Computed values

Calculations on Hf2ZrTiO8 (P1) with DFT-PBEsol (remark: doubtful: it includes the strain energy of another functional's geometry) yield an alloy formation enthalpy from the Pc parent compounds HfZrO4 and HfTiO4 of 12.72 meV/atom.